{"compound": "ZnMg3O4", "space_group": "#221", "system": "Li-for-Mg substitution", "method": "r2SCAN with HSE06 band edges", "acceptor ionization energy (0/-1) [eV]": 0.09, "transition level ε(0/-1) measured down from the CBM [eV]": 4.12}
{"compound": "SnBeAsP", "space_group": "#24", "system": "P monovacancy", "method": "r2SCAN with HSE06 band edges", "transition level ε(+1/0) measured from the VBM [eV]": 0.48, "donor ionization energy (+1/0) [eV]": 0.90, "acceptor ionization energy (0/-1) [eV]": 0.85, "transition level ε(0/-1) measured down from the CBM [eV]": 0.52}
{"compound": "Cu2ZrTe3", "space_group": "C2/m", "system": "Al on Zr's site", "method": "HSE06 hybrid DFT", "acceptor ionization energy (0/-1) [eV]": 0.02, "transition level ε(0/-1) measured down from the CBM [eV]": 0.28}
{"compound": "gamma-Ca2SiO4", "system": "(100) facet, Ca termination above 2 O", "method": "r2SCAN meta-GGA", "height of occupied surface states above the valence-band maximum (VBM) [eV]": 0.25, "depth of empty surface states below the conduction band minimum [eV]": 0.91, "mean of the two principal surface stresses (tension positive) [N/m]": -1.2}
{"compound": "In3Ir", "space_group": "#62", "system": "(010) facet, In termination above IrIn", "method": "r2SCAN meta-GGA", "outward displacement of the outermost In atoms relative to the slab centre [Å]": -0.12}
{"compound": "C9H5N3", "space_group": "#14", "system": "self-trapped hole", "method": "r2SCAN+rVV10", "trapping energy [eV]": 0.17, "trap level above the valence band edge [eV]": 0.59, "lattice deformation energy [eV]": 0.42}
{"compound": "Gd5Lu3O12", "space_group": "I212121", "system": "neutral Gd vacancy, site 4b at 0.25 0.97 0, Gd-rich", "method": "r2SCAN meta-GGA", "formation energy of the unrelaxed defect [eV]": 14.80, "change in net magnetic moment [μ_B]": 6}
{"compound": "MoWS4", "space_group": "#35", "system": "W-on-Mo antisite defect, in the growth that favours it most", "method": "r2SCAN+rVV10 with HSE06 band edges", "defect formation energy of the 0 charge state for E_F at the valence band edge [eV]": 0.04}
{"compound": "Ca2AtCl3", "space_group": "#12", "method": "r2SCAN+rVV10", "E_exf [meV/Å^2]": 7.8, "exfoliation energy [meV atom⁻¹]": 39, "single-layer ionization energy (IE) [eV]": 6.35}
{"compound": "TeS2", "space_group": "P-3m1", "method": "r2SCAN+rVV10", "energy above hull (E_hull) [meV atom⁻¹]": 85, "cohesive energy E_c [eV per atom]": 2.80, "ρ [g/cm^3]": 4.32, "formation enthalpy with spin-orbit coupling [eV per atom]": 0.100}
{"compound": "Mg4P6ON12", "space_group": "#217", "system": "(211) facet, half a layer of N termination above 2 P", "method": "r2SCAN meta-GGA", "work function [eV]": 6.4}
{"compound": "Ti3Zn2O8", "space_group": "#12", "system": "(31-1) facet, O termination above O and Ti", "method": "r2SCAN meta-GGA", "surface energy σ [J/m2]": 0.7}